First-principles data

At the revPBE level, the (001) surface of TiAl2 (space group I41/amd) (12.0 Å film) shows an average DOS within approximately ±0.2 eV of the Fermi level of 0.448 states/eV per atom.
According to RPBE, the (100) face of CSi2 (space group #44) (4.8 Å thick) has an average DOS within approximately ±0.2 eV of the Fermi level of 0.548 states/eV per atom.